Simulation summary

| crystal | symmetry | system | theory | remark | result |
|---|---|---|---|---|---|
| silicon (100)-(2×1) surface with one NH2 group and one hydrogen atom per dimer and the groups lined up on one side of the row | - | band of the symmetric N-H stretch of weakly hydrogen-bonded NH2 bonded to Si (one mode per cell) at the reacting site after the step N-H* + SiMe3(NMe2) → N-SiMe3* + HNMe2, cell area 1.2 nm² | r²SCAN+rVV10 | the product may have lower forms | mean bond length ⟨r⟩ of the stretching bonds 1.013 Å; k∥ (Cartesian, interatomic, along the bond) 41.3 eV/Å²; H···C hydrogen-bond length 2.49 Å |
| Ta-substituted BaTiO3 perovskite (2 Ta replacing Ti, 1 Ba vacancy, 8-f.u. cell) | - | minimum-energy configuration among those sampled, fully optimized, Cm symmetry, a ≤ b ≤ c in pseudocubic notation | r²SCAN+rVV10 | this method missed its lab check; the cell is polar, so this may be a frozen ferroelectric's response | soft-mode frequency along the a axis 70 cm⁻¹; soft-mode frequency (E ∥ b) 70 cm⁻¹; soft-mode wavenumber along c 123 cm⁻¹; proportion of the ionic dielectric response along a arising from the soft phonon 0.13; soft-mode fraction of the ionic dielectric tensor component ε_ion,bb 0.13; soft-mode fraction of the ionic dielectric tensor component ε_ion,cc 0.28 |
| CH2CHCH2/Co(0001) | - | surface cell area 0.85 nm² | r²SCAN+rVV10//rev-vdW-DF2 | not checked against measurements | ΔEf per adsorbate at 1.2 nm^-2 vs. CH4(g) and H2(g), mean 1.91 eV |
| SiO2/Si(001) structure after nitridation | - | Si atom (bonded to 2 O at 1.61 to 1.66 Å, 1 N at 1.74 Å and 1 Si at 2.36 Å; 1.1 Å into the amorphous SiO2 from the interface) in a stack | r²SCAN ΔSCF on HSE06 geometries | atoms' shifts narrowly missed their lab check; one small model of the interface; the frozen core made Si's shifts 12% too large in test molecules; includes this model's interface dipole | ΔEB(Si 2p) referenced to the average line position inside the silicon 2.57 eV |
| 2-atom Cu cluster on TiN(111) terminated by a complete O layer at the positions of the next N layer | - | most stable cluster geometry obtained, surface reaction not included | PBEsol | the same calculation in r2SCAN+rVV10 missed its lab check; an idealized termination | island binding energy per atom with respect to well-separated adatoms (> 0 if bound) -0.10 eV; detachment energy of one atom to an isolated adatom -0.19 eV; E_form per atom (vs. bulk metal) 2.16 eV; binding energy per atom relative to free atoms (positive = bound) 1.91 eV |
| dried non-crystalline SiO2 with strained, surface-exposed Si and free OH at an areal density of 1.4 nm⁻² | - | S atom (in CH3O3S; bonded to 3 O and C) of reacted MeSO3H (split into CH3O3S (on Si) and H (on O)), 0.69 nm⁻² coverage | PBEsol ΔSCF on r²SCAN+rVV10 geometries | not checked against measurements; one small patch, and a learned potential made the glass; the surface is metastable, as it has a lower form; other products may be lower | S 2p3/2 core-level shift relative to S bonded to 3 O and C in gas-phase MeSO3H -0.01 eV |
| copper (110) surface, bare before adsorption, with 22.3 × 10¹⁴ O atoms/cm² adsorbed | - | 0.72 nm² surface cell | r²SCAN+rVV10 | a rebuilt layer, which a real surface needn't reach; r2SCAN+rVV10's magnetism here may be an artefact | mean net atomic charge (Bader) before modification, surface Cu that gains 1 added O neighbors 0.01 e; Q_Bader (mean, after modification) of surface Cu bonded to 1 added O 0.28 e; dbb(Cu–Cu), mean over intact back bonds, before modification, surface Cu bonded to 1 added O 2.515 Å; mean d(Cu–Cu) of intact back bonds, post-modification, surface Cu with 1 added O 2.576 Å |
| NiAl | Pm-3m | free-standing 0.61 nm thick (110) film, 3 atomic layers, 300 K, current along [001] | RPBE on rescaled r²SCAN geometries | not checked against measurements | width-normalized ballistic conductance 9.23 G₀/nm; area-normalized ballistic conductance 1.16 ×10¹⁵ S/m²; per-area ballistic conductance ratio (G/A)/(G/A)_bulk 1.20; electrical conductivity normalized to the bulk value for the same constant relaxation time 0.948 |